ordered GaTe0.25S0.25Se0.5 in P3m1 / MACE-MPA-0+D3(BJ) (machine-learned potential) / atomic volume: 25.0 Å³ per atom